Al<sub>3</sub>Co<sub>4</sub>Ir<sub>4</sub>Rh (P2/m, #10) / PBEsol+DMFT / largest persistent d-electron local moment in the paramagnet 1.392 μB / max. d-shell μ<sub>inst</sub> 1.820 μB / ratio of the quasiparticle effective mass to the band mass 2.909
InNScTi<sub>2</sub> (P4/mmm, #123) / PBEsol+DMFT / largest persistent d-electron local moment in the paramagnet 0.314 μB / max. d-shell μ<sub>inst</sub> 1.621 μB / ratio of the quasiparticle effective mass to the band mass 1.351
B<sub>2</sub>Co<sub>3</sub>Sm (P6/mmm, #191), -3.6% uniaxial strain along [0001] / PBEsol+DMFT / largest persistent d-electron local moment in the paramagnet 0.175 μB / max. d-shell μ<sub>inst</sub> 1.411 μB / ratio of the quasiparticle effective mass to the band mass 1.328
BaMoO<sub>6</sub>P (P-31c, #163) / PBEsol+DMFT / largest persistent d-electron local moment in the paramagnet 0.907 μB / max. d-shell μ<sub>inst</sub> 1.653 μB